Crystal, Symmetry, Theory, Result
AsHNa4O5, "Pnma, No. 62", r2SCAN shifted to the HSE06 gap, "n (E ∥ a, λ = 589 nm) 1.57; refractive index n along [010] at λ = 589 nm 1.57; n_c(589 nm) 1.58"
F5FeK2, "C2/m, No. 12", r2SCAN+U shifted to the HSE06 gap, principal refractive index at 589 nm (axis inclined 52° to c) 1.48; refractive index n along [010] at λ = 589 nm 1.50; real part of the refractive index at 589 nm with the electric field 24° off the a axis 1.50
BiSbTe3, "R3m, No. 160", r2SCAN+rVV10 shifted to the HSE06 gap, refractive index at 589 nm (E ⊥ c) 6.34; n_c(589 nm) 8.18
Ba2Bi2Mg, "Cmc2_1, No. 36", r2SCAN shifted to the HSE06 gap with spin–orbit coupling, "n (E ∥ a, λ = 589 nm) 3.93; refractive index n along [010] at λ = 589 nm 3.76; n_c(589 nm) 3.72"
C5H11Cl3GaN, P-1, r2SCAN+rVV10 shifted to the HSE06 gap, principal refractive index at 589 nm approximately along b* 1.61; principal refractive index at 589 nm (axis inclined 32° to c) 1.64; real part of the refractive index at 589 nm with the electric field 38° off the a axis 1.65
Cu2F2SSr2Te, "P4mm, No. 99", r2SCAN shifted to the HSE06 gap, refractive index at 589 nm (E ⊥ c) 2.59; n_c(589 nm) 2.40
MgO6SnTl2, "R3, No. 146", r2SCAN shifted to the HSE06 gap, refractive index at 589 nm (E ⊥ c) 2.41; n_c(589 nm) 2.30
Bi4BrNbO8, "Pbcn, No. 60", r2SCAN shifted to the HSE06 gap, "n (E ∥ a, λ = 589 nm) 2.49; refractive index n along [010] at λ = 589 nm 2.45; n_c(589 nm) 2.39"